Computed values

Pd5Pt3Te12 (Pm); DFT-r2SCAN (remark: doubtful: it includes the strain energy of another functional's geometry); ΔE_mix vs. R-3m Pt2Te3 and R-3m Pd2Te3: 11.10 meV/atom